Calculations on the elementary step CH2CCHCH* + O* → CHCHCCH* + OH* on Ru(10-15) with RPBE//rev-vdW-DF2 yield an E_act vs. separately adsorbed reactants of 1.34 eV. With DFT (r2SCAN), we obtain for F trapped at a vacancy of Mo in Mo3Si (Pm-3n) (F next to 3 Mo and 3 Si) a F Bader charge of -0.78 e and a volume of the F atom's Bader basin of 9.0 Å^3. With hybrid DFT (HSE06), we obtain for substitutional F on the O site adjacent to a missing O atom (F_O–v_O) in alpha-quartz SiO2 (charge 0, spin 1/2, about C1 symmetry, nucleus: O with 2 Si at 1.61 to 1.62 Å, 3.19 Å from the atom with the most spin) a ¹⁷O A-tensor eigenvalue of smallest magnitude of -16.8 MHz, a ¹⁷O principal hyperfine coupling constant (middle by magnitude) of -16.8 MHz, an oxygen-17 hyperfine interaction tensor eigenvalue farthest from zero of -23.3 MHz and a core-polarization contribution to the ¹⁷O isotropic hyperfine coupling constant of 1.21 MHz. Calculations on Cl2/Rh(111), clean surface (coverage 1.01 per nm², reacted: split into 2 × Cl (on Rh), 1 Cl-Cl bond opened) with RPBE (remark: the same calculation in r2SCAN+rVV10 missed its lab check) yield a reactive adsorption energy from the gas (negative if exothermic) of -3.39 eV. Calculations on an O atom (bonded to 2 In, 1 Ga and 1 Zn; 3.38 Å from the defect) at an O vacancy (charge +2; the missing O was bonded to 1 In, 1 Ga and 1 Zn; nearest metals Zn at 2.1 Å, In at 2.5 Å, Ga at 3.0 Å, Ga at 3.1 Å and Ga at 3.5 Å) in amorphous InGaZnO4 generated with a cooling rate of 270 K/ps with DFT (r2SCAN) (remark: such values missed their lab check; a learned potential made the glass) yield a ¹⁷O quadrupole coupling constant (C_Q) of -3.55 MHz and a quadrupolar asymmetry parameter η_Q of 0.46. Calculations on a single Cu adatom on Cu(111) at −1.5% biaxial strain with DFT-PBEsol (remark: not checked against measurements) yield a hopping diffusion barrier E_hop along the lowest-barrier direction of 0.053 eV. With RPBE on rescaled r2SCAN geometries, we obtain for an unsupported (100) film with a thickness of 1.91 nm, made of TiN (Fm-3m, cubic) (9-atomic-layer film with current flowing along [011] at 300 K) (remark: not checked against measurements) a ballistic electrical conductance per unit transverse length of 29.2 G₀/nm, a G_ballistic/A of 1.17 ×10¹⁵ S/m², a ratio of ballistic conductance per cross-sectional area to that of the bulk of 0.955 and an electrical conductivity normalized to the bulk value for the same constant relaxation time of 0.926. Calculations on the gas-phase protolysis RhCp(CO)2 + N2H4 → Rh(NH2NH)(CO)2 + CpH with ωB97M-V//ωB97X-D3(BJ) yield an Eckart-barrier tunneling enhancement factor at the highest saddle point at 100 °C of 1, an Eckart-barrier tunneling enhancement factor at the highest saddle point at 200 °C of 1, an Eckart-barrier tunneling enhancement factor at the highest saddle point at 300 °C of 1 and an Eckart-barrier tunneling enhancement factor at the highest saddle point at 400 °C of 1. Calculations on the band of the antisymmetric Si-N stretch of N bonded to Hf and two Si (one mode per cell) at the reacting site after the step N-HfCl3* + NH3 → N-HfCl2(NH2)* + HCl (earlier: HfCl4 binds at N-H and loses Cl as HCl) on β-phase Si3N4 (0001) surface with areal densities of 6.0 NH2/nm² and 6.0 NH/nm² (cell covering 1.5 square nanometres) with rev-vdW-DF2 (remark: the product may have lower forms) yield a mean bond length ⟨r⟩ of the stretching bonds of 1.706 Å. With r2SCAN on r2SCAN+rVV10 geometries, we obtain for an F atom (bonded to C; one of 7 alike) of intact adsorbed octafluorocyclobutane on bare α-Al2O3(0001) (coverage 0.73 per nm²) a net Bader charge of the fluorine atom in the ground state of -0.64 e and a max–min spread in initial-state F 1s chemical shifts among like atoms of 0.36 eV. Calculations on substitutional Zr on the Zn site (Zr_Zn) in wurtzite ZnO (P63mc, hexagonal) with DD-RSH-CAM (remark: a further charge may be stable) yield a highest stable charge q of 2 e and a lowest stable charge state of 0.00 e. With r2SCAN+rVV10, we obtain for SiMe3(OH) adsorbed on bare C54-TiSi2(001) (coverage 0.64 × 10¹⁴ cm⁻², molecular state) (remark: the thin slab distorts; the surface is metastable, as it has a lower form) a shortest bond from adsorbate O to surface Ti of 2.14 Å, a largest Δd(Si-O) on adsorption of 0.045 Å, a largest Δd(O-H) on adsorption of 0.014 Å and a largest Δd(Si-C) on adsorption of -0.012 Å. With HSE06 ΔSCF, we obtain for an O atom (bonded to 2 Si at 1.63 to 1.64 Å with an angle of 147°; 2.7 Å from the defect's centre; 2.7 Å into the amorphous Si4O5N2 from the interface) at a Si dangling bond (backed by three Si, a model of the Pb1 centre) with added OH (charge 0; 0.1 Å into the amorphous Si4O5N2 from the interface) in a stack of Si4O5N2/Si(001) (remark: atoms' shifts narrowly missed their lab check; one small model of the interface) an O 1s binding energy shift relative to the average inside the defect-free amorphous Si4O5N2 of 0.05 eV. Calculations on the band of the N-H stretch of weakly hydrogen-bonded NH bonded to three Al (2 modes per cell) at the reacting site before the step N-H* + SiMe3(NMe2) → N-SiMe3* + HNMe2 on NH2/H-terminated AlN(10-10) (one NH2 on each surface Al, one H on each surface N) (cell covering 0.9 square nanometres) with r2SCAN+rVV10 (remark: not checked against measurements) yield a per-cell infrared absorption intensity for light polarized normal to the surface of 36 km/mol. Calculations on polar orthorhombic (Pca21) HfO2 with Ce on 6.25% of the cation sites (clamped to the polar phase's (111) plane at -2% biaxial strain, in its own lowest orientation, one quasi-random Hf30Ce2O64 cell) with r2SCAN+rVV10 yield an average QTAIM atomic charge of Ce of 2.41 e, an average QTAIM atomic charge of Hf of 2.73 e and an average QTAIM atomic charge of O of -1.35 e. With r2SCAN+rVV10//rev-vdW-DF2, we obtain for the ring-opening step cyclo[CCCHCHCHCH]* -> CCHCHCHCHC* on the Mo(110) surface (remark: not checked against measurements) a reaction energy at infinite separation of the adsorbed species of -0.64 eV. With binary-encounter-Bethe (BEB) theory on Hartree-Fock orbitals with an ωB97M-V threshold, we obtain for gaseous ZrClBr3 (name: tribromochlorozirconium) (remark: not checked against measurements; Hartree-Fock's electronic state may differ from DFT's) a maximum total ionisation cross section by electron impact of 17.6 Å² and a position of the maximum in the electron ionisation cross-section of 66 eV. Calculations on the initial uptake of (cyclopentadienyl)tris(dimethylamido)hafnium after the inhibitor butanethiol (100 Pa; a full layer wherever it stays) on bare Cu(111) versus amorphous SiO2 with 4.1 OH per nm² (precursor at 10 Pa) with transition-state theory on r2SCAN+rVV10 (no better than guessing on published processes) (remark: this method missed its lab check on sticking probabilities; first steps on ideal surfaces, not a film's selectivity; one patch of a glass that a learned potential made; the slab has a lower form; this approach missed its lab check on selectivity; uptake on Cu(111) is rough) yield a log10 of the uptake rate ratio of Cu(111) to SiO2 at 150 °C of -43.1 and a log10 of the uptake rate ratio of Cu(111) to SiO2 at 250 °C of -36.7. Calculations on the reaction [I]* + Hf(NMe2)4 → NMe2* + [I]Hf(NMe2)3 (Hf(NMe2)4 = tetrakis(dimethylamido)hafnium) at a full inhibitor layer of iodoethane (bound by EtI → C2H5* + I*; 1.7 per nm²), less one molecule per cell, on amorphous HfO2 with 6.7×10¹⁴ OH/cm² (10 Pa gas pressure, 1.19 nm² cell) with transition-state theory on optB88-vdW//r2SCAN+rVV10 (remark: not checked against measurements; from a constrained structure, not a true saddle; one patch of a glass that a learned potential made; the constraint may raise the top; with estimated vibrations) yield a log10 of the forward rate constant from the adsorbed state (s⁻¹) at 250 °C of 0.9. Calculations on HfCl4 adsorbed on a full inhibitor layer of 3-hexyne (bound by hexyne + H* → C6H11*; 2.7 per nm²), less one molecule per cell, on amorphous TiO2 with 4.1×10¹⁴ OH/cm² (10 Pa gas pressure, 1.46 nm² cell) with transition-state theory on r2SCAN+rVV10 (remark: not checked against measurements; one patch of a glass that a learned potential made; with estimated vibrations) yield a log10 θ_mol,eq (fractional, non-reactive) at 250 °C of 0.0. Calculations on BF3 on CH3-terminated Si(111), all top-layer Si dangling bonds capped by CH3 (coverage 0.87 × 10¹⁴ cm⁻², molecular state) with r2SCAN+rVV10 (remark: at best metastable, as a reacted form is lower in r2SCAN+rVV10) yield a substrate deformation energy E_def,sub of 0.01 eV, an E_def(adsorbate) of 0.01 eV, an interaction energy of the deformed adsorbate and surface of -0.24 eV, a dispersion component of the adsorption energy from the nonlocal correlation functional of -0.11 eV, a zero-point energy change upon adsorption (ΔZPE) of 0.01 eV and a highest harmonic vibrational frequency of the adsorbate of 1445 cm-1. With r2SCAN+rVV10, we obtain for zinc- and germanium-codoped wurtzite GaN, with 8.33% and 8.33% of cation sites occupied, respectively (zero pressure, one Ga40Zn4Ge4N48 SQS) (remark: not checked against measurements) an ε_⊥^S (static, E ⊥ c) of 9.85 and a static dielectric constant parallel to c at constant strain, ε_∥^S of 10.96. With LAK on r2SCAN geometries, we obtain for an O atom (bonded to 3 In and 1 Zn; 3.50 Å from the defect) (the higher in coupling of 2 such) at an O vacancy (charge 0; the missing O was bonded to 2 In and 1 Ga; nearest metals Ga at 1.6 Å, In at 1.7 Å, In at 2.2 Å, Zn at 3.8 Å and In at 3.9 Å) in amorphous In-Ga-Zn oxide (In:Ga:Zn = 2:1:1) (remark: such values missed their lab check; a learned potential made the glass) a ¹⁷O quadrupole coupling constant (C_Q) of 2.06 MHz. Calculations on a bilayer of H-MoSTe (Te-Mo-S from the bottom) on WSe2 in AbA BcB stacking (stacking sequence read from the bottom up, capital letters denote anions, lattice-matched by strain) with rev-vdW-DF2 (remark: not checked against measurements) yield a valence-band maximum (VBM) vs. vacuum above the slab of -6.168 eV and a conduction band minimum relative to the top vacuum level of -5.240 eV. With LAK on r2SCAN geometries, we obtain for a Zn atom (bonded to 4 O; 3.75 Å from the defect) at an O vacancy holding two H (charge +2; as one H on metal and a hydroxyl; the missing O was bonded to 2 Ga and 1 Zn; nearest metals Ga at 1.7 Å, Ga at 2.1 Å, Zn at 2.2 Å, Zn at 3.3 Å and Zn at 3.5 Å) in amorphous Ga-Zn-O with Ga:Zn = 1:1 (remark: such values missed their lab check; a learned potential made the glass) a ⁶⁷Zn quadrupole coupling C_Q (eQV_zz/h) of 30.7 MHz. Calculations on CHCHCO adsorbed on Ni(111) with RPBE//rev-vdW-DF2 (remark: the same calculation in rev-vdW-DF2 missed its lab check) yield a formation energy relative to CH4(g), H2O(g) and H2(g) of 5.07 eV. With DFT-PBEsol, we obtain for N-doped Pca2₁ ZrO2 with N substituting on 6.25% of the anion sublattice and compensating O vacancies on 3.12% of O sites (stress-free Zr32O58N4 cell, monodomain, 1 = long axis, 3 = polarization direction with fluorite as the nonpolar reference) (remark: not checked against measurements; the polar phase is strongly distorted; a more distorted form of the stress-free polar phase is lower) a C11 of 348 GPa, a C22 of 404 GPa, a C33 of 397 GPa, a C23 of 138 GPa, a C13 of 111 GPa and a C12 of 140 GPa. Calculations on aluminum- and cerium-doped Pca2_1 HfO2 with the two dopants on 12.5% and 6.25% of the cation sites respectively and 3.12% of the O sites vacant for charge compensation (zero stress, single Hf26Al4Ce2O62 SQS, single domain, axis 1 ∥ long axis, axis 3 ∥ P (fluorite reference)) with hybrid DFT (HSE06) (remark: not checked against measurements; the polar phase is strongly distorted) yield a C44 of 66 GPa, a C55 of 39 GPa and a C66 of 79 GPa. With r2SCAN+rVV10//rev-vdW-DF2, we obtain for the decomposition of adsorbed cyclo[CH2CH2CHCHCH] to adsorbed cyclopentadiene and an adsorbed hydrogen atom on the Al/Ni-terminated (110) face of NiAl (remark: not checked against measurements) a reaction energy at infinite separation of the adsorbed species of -0.17 eV. Calculations on the gas-phase reaction NHI2 → NHI + I with a collision-limit estimate on PBE0-D3(BJ) (remark: not checked against measurements) yield a common logarithm of an upper bound on the high-pressure-limit rate constant in s⁻¹ at 200 °C of 2.3, a common logarithm of an upper bound on the high-pressure-limit rate constant in s⁻¹ at 300 °C of 4.7 and a common logarithm of an upper bound on the high-pressure-limit rate constant in s⁻¹ at 400 °C of 6.4. Calculations on substitutional Sb on the Ga site (Sb_Ga) in zinc blende GaAs (net charge +2 e) with hybrid DFT (HSE06) (remark: from a small supercell, whose images affect the defect strongly) yield a Sb self-force constant (same in all directions) of 12.2 eV/Å². Calculations on the gas-phase ion-pair formation e⁻ + NHiPr → iPr⁺ + NH⁻ + e⁻ (parent molecule: isopropylaminyl radical) with CCSD(T)//ωB97X-D3(BJ) (remark: not checked against measurements) yield a thermodynamic threshold (T = 0 K) of 10.39 eV.